Calculated properties

We ran DFT (PBEsol) on In3AlP4 (P-4m2) (remark: without LO-TO splitting) and found that its ω_max(Γ) is 406 cm^-1.